DFT results

We ran PBEsol on MgZrIrGa in No. 216 and found that its calculated minimum direct band gap is 1.241 eV.
We ran PET-OMat-S (machine-learned potential) on MgGa2Ge in No. 123 (remark: doubtful: it relaxed to a cell whose proportions differ from the given one's by over 8%) and found that its volume per atom is 19.0 Å³ per atom.